Calculated properties

## wurtzite gallium mononitride (P6<sub>3</sub>mc), Ca<sub>Ga</sub>-Si<sub>Ga</sub> complex, charge +1, spin 1/2, about C1 symmetry, nucleus: Ga with 4 N at 1.93 to 1.96 Å, 1.96 Å from the atom with the most spin
r²SCAN on HSE06 geometries results
nuclear quadrupole coupling constant (NQCC) of gallium-69: 18.6 MHz
Voronoi atomic spin population ρ: -0.008 electrons

## beta-Ga2O3 (C2/m), Tc on Ga's site, charge +3, spin 1/2, on the Ga site with 4 O at a mean 1.84 Å, about Cs symmetry, nucleus: Ga with 6 O at 1.87 to 2.18 Å, 3.35 Å from the atom with the most spin
PBEsol on HSE06 geometries results
nuclear quadrupole coupling constant (NQCC) of gallium-69: 7.81 MHz
Voronoi atomic spin population ρ: 0.003 electrons